When CdZnS2 (cadmium zinc sulfide) [P3m1] (ε_[1-100] = -3.6%, uniaxial) is calculated with Stillinger-Weber (force field), the volume is 21.8 Å³/atom.

We ran r²SCAN on W2MoO9 (tungsten molybdenum oxide) [Cmmm] (remark: doubtful: it includes the strain energy of another functional's geometry) and found that its formation energy is -2.18 eV/atom.